Simulation summary

At the PBE+D3(BJ) level, a sheet of CdSnS₂ [No. 160] (2 layers) (remark: doubtful) shows a conduction band minimum below the vacuum level of 4.45 eV.